Simulation summary

Crystal; Space group; Case; Method; Remark; Energy per atom referenced to the NiAs-type structure [meV per atom]
ScP (scandium monophosphide); P6_3/mmc, hexagonal; initial structure: wurtzite; PET-OMAD-S (machine-learned potential); -; 139.6
B1 cadmium(II) selenide; -; -; rSCAN; doubtful: it includes the strain energy of another functional's geometry; -31.73
NbS (niobium(II) sulfide); P6_3/mmc, hexagonal; initial structure: wurtzite; rSCAN; doubtful: it includes the strain energy of another functional's geometry; 492.8
SnTe; P63/mmc; started as wurtzite; SevenNet-l3i5 (machine-learned potential); -; 75.88